| compound | system | method | remark | ground-state q_Bader(W) [e] | Bader charge on W in the core-hole state, including the charge of the hole [e] |
|---|---|---|---|---|---|
| W(110) (clean surface) | surface W atom (bonded to 10 W, and to Br of the adsorbate; level with the adsorbate-free surface's top heavy atom; one of 2 alike) beside intact adsorbed HBr, coverage 0.88 per nm² | r2SCAN on r2SCAN+rVV10 geometries | at best metastable, as a reacted form is lower | 0.03 | -0.54 |